PBEsol on rescaled r²SCAN geometries gives a self-supporting film (orientation (010), thickness 0.54 nm) of PtSi in Pnma, No. 62 (3-atomic-layer-thick film) a density of states at the Fermi level of 0.342 states/(eV atom).